[r²SCAN] amorphous InZnO_x (In/Zn = 5/1), In atom (bonded to 5 O; 3.44 Å from the defect) at an O vacancy holding one H (charge -1; as H on metal; the missing O was bonded to 3 In; nearest metals In at 1.8 Å, In at 2.1 Å, In at 2.4 Å, In at 3.4 Å and In at 3.6 Å) (remark: not checked against measurements; a learned potential made the glass; it may ionize in a larger cell; metals trap two of the electrons, and in HSE06 such forms are almost never as stable as charge +1; without the cell's charged background, about 0.2 eV higher per unit of positive charge; with the core hole its sign may differ): initial-state In 1s binding-energy shift (relative to its element's mean in the defect-free film) = 0.41 eV, initial-state In 1s binding-energy shift (relative to the same atom without the defect) = 0.00 eV
[HSE06] film of HfO2 on SiO2-covered Si(110), Hf atom (bonded to 5 O at 2.04 to 2.14 Å and 1 Hf at 3.39 Å; 2.1 Å from the defect's centre; 3.3 Å into the amorphous HfO2 from the SiO2/HfO2 interface nearest the channel's upper face) at an O vacancy (charge 0; 3.5 Å into the amorphous HfO2 from the SiO2/HfO2 interface nearest the channel's upper face) in a stack (remark: one small model of the interface): intrinsic-atomic-orbital (IAO) charge of Hf (ground state) = 1.25 e
[r²SCAN+rVV10 with HSE06 band edges] tetragonal ordered Ga0.5Al0.5Sb (P-4m2), H interstitial, ordered alloy (remark: a lower state may be missing): zero phonon line (hole capture at charge 0) = 0.86 eV, relaxation energy (hole capture at charge 0) = 0.28 eV, mean phonon energy (hole capture at charge 0) = 150 meV, classical barrier to nonradiative capture (hole capture at charge 0) = 0.31 eV, emission width at 300 K (hole capture at charge 0) = 0.48 eV
[rev-vdW-DF2] SiO2(101) (α-cristobalite, 4.9 single silanols/nm²), band of the Si-O stretch of OH bonded to Si (mixed with the bend of OH bonded to Si; motion of the slab's own bonds; the lower in wavenumber of 2 such; 3 modes per cell) at the reacting site before the step Sn-O-H* + HfCl4 → Sn-O-HfCl3* + HCl (earlier: SnCl4 binds at O-H and loses Cl as HCl, then H2O replaces the grafted group's Cl with OH, releasing HCl (three times)), simulation cell of 1.6 nm² (remark: such values missed their lab check in r2SCAN+rVV10): harmonic wavenumber (intensity-weighted mean) = 889 cm-1
[rev-vdW-DF2//r²SCAN+rVV10] β-Si3N4(0001) with 6.0 NH2 and 6.0 NH per nm², reaction N-SiHCl2* + NH2 → N-SiHCl(NH2)* + Cl (ligand's substitution by a radical; following N-H* + SiHCl3 → N-SiHCl2* + HCl; the grafted Si is bonded to one NH of the surface), 1.50 nm² cell (remark: not checked against measurements; a barrierless path may exist; a higher saddle may lie on the way; a lower path may exist): transition-state energy (relative to the separated reactants) = -0.02 eV, reverse barrier (from the adsorbed products) = 1.30 eV, overall barrier (largest rise from any state to a later one, desorption included) = 1.43 eV
[r²SCAN+rVV10 on rescaled PBEsol geometries] cubic iridium (Ir) (Fm-3m), solute Mo on the (111) surface, Mo substituting for a mid-terrace surface Ir atom on unreconstructed vicinal (332), close-packed B-type steps (triangular microfacet), terrace width 12.5 Å, one Mo per 8.1 Å of step: magnetic moment of Mo = 0.0 μB
[HSE06 ΔSCF on r²SCAN+rVV10 geometries] Si(100)-p(2×2) (clean, buckled dimers), N atom (bonded to 2 C and Hf) of intact adsorbed HfCp(NMe2)3, at a coverage of 0.85/nm² (remark: not checked against measurements; partly dissociated, with a bond stretched by over 18%): core-level N 1s binding-energy shift (relative to N bonded to 2 C and Hf in gaseous HfCp(NMe2)3, a mean over 3 such atoms) = 0.43 eV
[ωB97X-D3(BJ)] gas-phase oxidative-addition pathway from Ru(CH2CHCHCH2)(CO)2 + GeH4 to RuH(CH2CHCHCH2)(GeH3)(CO)2 (remark: a species has a lower, rearranged form): Hirshfeld charge on the Ru in the product = 0.26 e
[RPBE//r²SCAN+rVV10] hydroxylated monoclinic HfO2(-111), with 2.3 terminal OH and 2.3 bridging OH per nm², reaction O-H* + MoF6 → O-MoF5* + HF (first ligand exchange), 1.31 nm² cell (remark: not checked against measurements; a surface atom is also pulled from its site; other bonds change too): reaction energy (from the separated reactants to the separated products) = -1.20 eV
[PBEsol ΔSCF on HSE06 geometries] SiO2 on Si0.5Ge0.5(001) strained to Si, Si atom (bonded to 3 O at 1.62 to 1.65 Å and 1 Si at 2.51 Å; 1.3 Å from the defect's centre; 5.3 Å into the amorphous SiO2 from the interface) at an O vacancy (charge 0; 4.5 Å into the amorphous SiO2 from the interface) in a stack (remark: atoms' shifts narrowly missed their lab check; one small model of the interface; the alloy is an ordered stand-in; a final state kept from drawing electrons into an empty level; the frozen core made Si's shifts 12% too large in test molecules; includes this model's interface dipole): core-level Si 2p binding-energy shift (relative to the mean line inside the Si0.5Ge0.5 without the defect) = 3.50 eV, initial-state part of the Si 2p shift (relative to the mean line inside the Si0.5Ge0.5 without the defect) = 1.60 eV, final-state (screening) part of the Si 2p shift (relative to the mean line inside the Si0.5Ge0.5 without the defect) = 1.90 eV
[HSE06 on r²SCAN+rVV10 geometries] a free-standing (100) film of 6 cation layers cut from polar orthorhombic (Pca21) Hf0.5Zr0.5O2, polar axis c, Hf and Zr in alternate planes, with 1 × (O replaced by 2 F) on each face per 26 Å² cell (remark: not checked against measurements; the bare film is only metastable): energy change from the bare film (per O replaced by 2 F, taking up HF and giving off H2O, negative if favorable) = -2.422 eV, change in ionisation energy from the bare film (from the bulk band edge, mean of both faces) = 0.38 eV
[r²SCAN] amorphous Ga-Zn oxide (Ga:Zn = 1:2), O atom (bonded to 1 Ga and 2 Zn; 2.77 Å from the defect) at an O vacancy with one H 4.0 Å away (charge -1; as H on metal; the missing O was bonded to 1 Ga and 2 Zn; the metals nearest to the vacant site are Zn at 1.4 Å, Zn at 1.7 Å, Ga at 2.1 Å, Ga at 3.1 Å and Zn at 3.2 Å) (remark: such values missed their lab check; a learned potential made the glass; metals trap two of the electrons, and in HSE06 such forms are almost never as stable as charge +1): quadrupole coupling C_Q of ¹⁷O = -2.91 MHz, field-gradient asymmetry η = 0.77
[rev-vdW-DF2] bare β-Ga2O3(010), ordered monolayer of the amine C8H19N (R-NH2 → RNH2*, R = octyl), 4.37 molecules per nm², 3 per cell (remark: this kind of calculation missed its lab check; includes a rearrangement of the surface): monolayer thickness (from the uncoated surface's top atom to the molecules', not counting H) = 9.5 Å
[r²SCAN] SiC (F-43m), interstitial F at the Si core of the 90° Shockley partial, Burgers vector 1/6⟨112⟩, line along ⟨110⟩, glide plane (111), core structure: glide set, with the double-period reconstruction, one defect per 12.3 Å of line: distance from F to its nearest atom (at the core, charge +1) = 1.63 Å, Löwdin charge of F (at the core, charge +1) = -0.40 e, distance of its best site from the core's centre (charge +1) = 1.1 Å, excess Voronoi volume of its best site in the clean core (charge +1) = 6.3 %
[r²SCAN+rVV10] intragranular diffusion of C in bulk Rh (remark: the same calculation in r2SCAN missed its lab check): energy of the substitutional C above the most stable state of C there = 1.45 eV, energy of the interstitial C above the most stable state of C there = 0.00 eV
[ωB97M-V/SMD//B3LYP-D4] aqueous reaction CH3C(O)OOH + Si(OH)3(Si(GeH3)2(SiH3)) → CH3COOH + Si(OH)3(OSi(GeH3)2(SiH3)), undissociated solutes at 1 mol L⁻¹ in pure water, no explicit solvent molecules (remark: checked against only a few measurements): Gibbs energy of reaction at 25 °C = -515.9 kJ/mol, electronic energy of reaction = -523.3 kJ/mol
[rev-vdW-DF2] (CH3)2NNH2* dissociation into N(CH3)2* and NH2* on Ru(0001) with 2.9 preadsorbed CH2CHCH2 per nm², A = 1.02 nm² (remark: this method missed its lab check on clean surfaces' barriers): activation barrier from the adsorbed reactant = 0.42 eV, energy of the transition state less that on the clean surface, both relative to the gas = 0.79 eV
[r²SCAN] interstitial Na in amorphous Ni55W45, relaxed from the largest voids, site-averaged (remark: a learned potential made the glass): Bader charge of Na (at the easiest hop's saddle) = 0.73 e, Bader volume of Na (at the easiest hop's saddle) = 6.5 Å³, magnetic moment of Na (at the easiest hop's saddle) = 0 μB, distance from Na to its nearest atom (at the easiest hop's saddle) = 2.36 Å
[r²SCAN+rVV10//rev-vdW-DF2] reaction OH* → H* + O* on Al/Cu-terminated θ-CuAl2(101) (remark: not checked against measurements): reaction energy (each species adsorbed separately) = -0.76 eV
[r²SCAN on HSE06 geometries] corundum (alumina), Mn substitutional on Al, charge -1, spin 5/2, about C3 symmetry, nucleus: O with 3 Al at 1.81 to 1.93 Å and 1 Mn at 2.21 Å, 2.21 Å from the atom with the most spin, mean of 3 alike (remark: in a test radical the isotropic part was over 25% off the all-electron value): isotropic ¹⁷O hyperfine coupling a = -9.87 MHz, axial ¹⁷O hyperfine coupling b (A∥ = a + 2b) = -1.78 MHz
[binary-encounter-Bethe (BEB) theory on G0W0 levels//ωB97X-D3(BJ)] gaseous BMe2(acac), name: (acetylacetonato)dimethylborane (remark: not checked against measurements): total electron-impact ionization cross section at 10 eV = 0.148 Å², total electron-impact ionization cross section at 12 eV = 0.715 Å², total electron-impact ionization cross section at 15 eV = 2.81 Å², total electron-impact ionization cross section at 20 eV = 7.95 Å², total electron-impact ionization cross section at 30 eV = 15.8 Å², total electron-impact ionization cross section at 50 eV = 22.4 Å²
[rev-vdW-DF2] an adatom of In on free-standing monolayer 1T-HfSe2 (remark: a shallow level, mostly set by the cell's size; depends on the cell's size; such values missed their lab check): transition level above valence band (+1/0) = 0.37 eV, transition level below conduction band (+1/0) = 0.20 eV, transition level relative to the vacuum level (+1/0) = -5.32 eV
[r²SCAN] diffusion of the interstitial B along the Σ5 (310)[001] symmetric tilt grain boundary in fluorite NiSi2 (remark: not checked against measurements): migration barrier (along [001]) = 1.90 eV
[RPBE//rev-vdW-DF2] reaction Co(Me-amd)2* → Co(Me-amd)* + Me-amd* on Co/Si-terminated CoSi(100) precovered with 6.4 Cl per nm², 1.56 nm² cell, Me-amd: N,N'-dimethylacetamidinate (remark: the barrier may be far too high, as the path may not begin at the reactant's lowest pose; no saddle, and the path may rise further; DFT didn't follow the whole path): energy of the proposed path's top relative to the gas-phase reactant = 2.11 eV
[PBEsol on HSE06 geometries] zinc-blende GaAs (F-43m), Ga on As's site next to Si on As's site, charge 0, spin 1/2, about C1 symmetry, nucleus: Ga with 3 As at 2.43 to 2.47 Å and 1 Ga at 2.52 Å, 2.52 Å from the atom with the most spin (remark: sensitive to the k-mesh): net spin on the atom (in its Voronoi cell) = 0.110 electrons
[HSE06 on r²SCAN+rVV10 geometries] La,Sc-codoped polar orthorhombic (Pca2_1) ZrO2 with La on 6.25% and Sc on 6.25% of the cation sites and compensating vacancies on 3.12% of the O sites, zero stress, single Zr28La2Sc2O62 SQS cell, homogeneous polarization switching with polar and spacer layers interchanged (remark: not checked against measurements; a more distorted form of the stress-free polar phase is lower; includes an atom's hop to another site): switching barrier = 26.6 meV per formula unit
[r²SCAN] indium phosphide (InP), Si substitutional on In next to a P monovacancy, global-minimum configuration found for each charge state: relaxation volume (charge +1, Fermi level at the valence band top) = -22.5 Å³, relaxation volume (charge +1, Fermi level at the conduction band bottom) = -8.8 Å³, slope of the formation energy with tensile biaxial strain in the (001) plane (charge +1, Fermi level at the valence band top, minimum over orientations) = 68 meV/%, slope of the formation energy with tensile biaxial strain in the (001) plane (charge +1, Fermi level at the valence band top, maximum over orientations) = 126 meV/%, slope of the formation energy with tensile strain under uniaxial stress along [110] (charge +1, Fermi level at the valence band top, minimum over orientations) = -1 meV/%, slope of the formation energy with tensile strain under uniaxial stress along [110] (charge +1, Fermi level at the valence band top, maximum over orientations) = 126 meV/%
[PW6B95-D3(BJ)//ωB97X-D3(BJ)] intermediate of the gas-phase protolysis Sc(Me-amd)Cp2 + HCl → ScCp2Cl + HMe-amd, singlet, whose only reacting bonds are the old Sc-N and the new H-N; HMe-amd: N,N'-dimethylacetamidine, Me-amd: N,N'-dimethylacetamidinate (remark: not checked against measurements): enthalpy at 298 K relative to the separated reactants = -33.4 kJ/mol
[r²SCAN+rVV10] bare (110) face of AlAs, reaction SbH3(g) → SbH2* + H* (dissociative adsorption; SbH2 goes to the Al atom and H to the As atom) at two bonded surface atoms (bare Al and bare As), simulation cell of area 1.36 nm² (remark: its k-points omit Γ, so the gap may be too wide): highest occupied level of the slab (before the step, relative to vacuum) = -5.81 eV, lowest unoccupied level of the slab (before the step, relative to vacuum) = -3.96 eV
[PBEsol on HSE06 geometries] zircon-type ZrSiO4, H interstitial next to the H interstitial, charge +1, spin 1/2, about C1 symmetry, nucleus: Zr with 8 O at 2.16 to 2.49 Å, with the most spin (remark: hardly checked against measurements for such a metal; this charge is never the stable one; the orbital term is left out, and may be large; the isotropic part lacks core polarization): axial ⁹¹Zr hyperfine coupling b (A∥ = a + 2b) = 18.9 MHz
[PBEsol on rescaled r²SCAN geometries] Al3Hf (I4/mmm), free-standing 1.17 nm thick (112) film, D022 structure, 5 atomic layers, 300 K, current along [1-10] (remark: not checked against measurements): ballistic conductance per width = 5.35 G₀/nm, ballistic conductance per cross-sectional area = 0.353 ×10¹⁵ S/m², ratio to the bulk's ballistic conductance per area = 0.764, ratio to the bulk's conductivity (at the same constant relaxation time) = 0.442
[ωB97M-V//r²SCAN+rVV10] 6-coordinate surface site on α-AlF3(01-12), reaction Al(NMe2)2* + F* → Al vacancy + AlF(NMe2)2(g) at a top Al atom (originally bonded to 6 F), cell area 1.92 nm² (remark: not checked against measurements; a state may be metastable): desorption energy of the etch product = 5.16 eV